Calculated properties

Pm-3m ScPd3(110) on a F-43m BeTe(110) substrate by r2SCAN+rVV10 with HSE06 band edges (remark: this method failed a lab check: a barrier's change between two metals on one substrate) => electron barrier 1.39 eV, hole barrier 0.995 eV
Na contact to AlSb(001) by r2SCAN with HSE06 band edges (remark: this method failed a lab check: a barrier's change between two contacts on one III–V crystal; this method failed a lab check: a barrier's change between two nitrides or other such compounds on Si or Ge) => electron barrier 0.874 eV, hole barrier 0.697 eV